PBEsol on HSE06 geometries run on alpha-quartz SiO2, Cu_i-Zr_Si complex, charge +2, spin 1/2, about C1 symmetry, nucleus: Zr with 4 O at 1.88 to 2.06 Å, part of the defect, 3.0 Å from the atom with the most spin (remark: not checked against measurements) finished: ⁹¹Zr quadrupole coupling constant CQ = -83.1 MHz